When Co₃Ni₅ (P2/m, #10) is calculated with r²SCAN, the mean nearest-neighbour (NN) distance of cobalt for a coordination number of 12 is 2.464 Å.
When calcium oxide (CaO) (Cmcm, #63) is calculated with PBEsol, the softest optical mode frequency at q = 0 (negative if unstable) is 74.98 cm⁻¹, the average electronic part of the relative permittivity is 3.692 and the zero-frequency electronic refractive index (directional average) is 1.921. In experiments on CaO (Fm-3m), the electronic permittivity is 3.28 (square of refractive index, labelled sodium D line). In experiments on CaO (NaCl type, Fm-3m), the refractive index is 1.84 (average over various wavelengths).